## monoclinic Ca₂FeGaO₆ [#14]
r2SCAN+U results
formation enthalpy: -2.30 eV/atom

## monoclinic As₃Cd₂SbSi₂ [#7]
r2SCAN+rVV10 results
formation enthalpy: -0.11 eV/atom